DFT results

Compound & Space group & Method & Computed excess of the least direct gap over the band gap by G0W0, before the exciton [eV] \\
\hline
hexagonal Ba$_{3}$Sr$_{3}$Bi$_{2}$N$_{2}$ & P6$_{3}$/mmc, No. 194 & G0W0 from r²SCAN & 0.00 \\
monoclinic LaSnF$_{7}$ & P2$_{1}$/c, No. 14 & G0W0 from r²SCAN & 0.00 \\
monoclinic Mg$_{2}$GaSbN$_{4}$ & Pc, No. 7 & G0W0 from r²SCAN & 0.00 \\
AuGaI4 & I-4 & G0W0 from r²SCAN & 0.00 \\